W₄O₆I₅Br₃ (space group P1, #1)
functional: r2SCAN+rVV10
alloy formation enthalpy from the C2/m parent compounds W₂O₃I₄ and W₂O₃Br₄: -4.095 meV atom⁻¹